First-principles data

Calculations on an O atom (bonded to 2 Ga and 1 Zn; 2.88 Å from the defect) at interstitial H (charge -1; as H on metal; nearest metals In at 2.1 Å, In at 2.1 Å, Zn at 2.7 Å, Ga at 2.7 Å and In at 2.7 Å) in InGaZnO₄ in the amorphous phase with HSE06 on r2SCAN geometries (remark: such values missed their lab check; a learned potential made the glass; usually not the lowest form at this charge) yield a C_Q(¹⁷O) of 3.90 MHz. With r2SCAN ΔSCF on HSE06 geometries, we obtain for the mean line of the regular O atoms inside the amorphous SiO2 in a stack of SiO₂ film on a relaxed Si₀.₇₅Ge₀.₂₅(001) substrate (remark: one small model of the interface; the alloy is an ordered stand-in) an oxygen 1s core-electron binding energy (ref. Si₀.₇₅Ge₀.₂₅ VBM, single-line experimental calibration) of 532.96 eV. Calculations on atomic N adsorbed on TiN(111), with a full layer of NH in the places of the next N (coverage 1.08 per nm²) with r2SCAN+rVV10 (remark: an idealized termination; a bond of the surface opens) yield an adsorption-induced deformation energy of the surface of 3.78 eV, an interaction energy of the deformed adsorbate and surface of -7.15 eV, an E_ads,nl (nonlocal dispersion part of the adsorption energy) of -0.10 eV, a zero-point vibrational energy difference upon adsorption of 0.12 eV and a highest harmonic vibrational frequency of the adsorbate of 1157 cm⁻¹. Calculations on an unsupported (1̄01) nanosheet comprising 5 cationic layers of m-ZrO₂ (P21/c) (bare) with r2SCAN+rVV10 (remark: this method missed its lab check) yield an interlayer relaxation between cation layers 1 and 2 relative to the bulk (numbered from the surface, averaged over both faces) of -13.1 % and an interlayer relaxation between cation layers 2 and 3 relative to the bulk (numbered from the surface, averaged over both faces) of -3.2 %.